Calculated properties

gaseous ZrO, name: zirconium monoxide by CCSD(T)//ωB97X-D3(BJ) (remark: a ground state's spin is unsure) -> EA (adiabatic) 1.20 eV
gaseous MoCl5(SH), name: pentachloro(sulfanyl)molybdenum by ωB97M-V//ωB97X-D3(BJ) (remark: not checked against measurements) -> EA (adiabatic) 4.83 eV
gaseous Mg(EtCp)(OH), name: (ethylcyclopentadienyl)(hydroxo)magnesium by r²SCAN-D4//ωB97X-D3(BJ) (remark: not checked against measurements; the ion is at best metastable) -> EA (adiabatic) 0.19 eV, VDE (anion) 0.78 eV
gaseous Zn(allyl)2, name: bis(allyl)zinc by CCSD(T)//ωB97X-D3(BJ) (remark: not checked against measurements) -> EA (adiabatic) 0.01 eV, VDE (anion) 0.76 eV
gaseous As(OH)(OiPr), name: hydroxo(isopropoxo)arsenic by ωB97M-V//ωB97X-D3(BJ) (remark: not checked against measurements) -> EA (adiabatic) 0.91 eV
gaseous LaH(tBu), name: (tert-butyl)hydridolanthanum by ωB97M-V//ωB97X-D3(BJ) (remark: not checked against measurements) -> EA (adiabatic) 0.70 eV
gaseous AsH(NEt2)2, name: bis(diethylamino)arsine by B2GP-PLYP-D3(BJ)//ωB97X-D3(BJ) (remark: not checked against measurements; the ion is at best metastable) -> EA (adiabatic) -0.55 eV, VDE (anion) 0.72 eV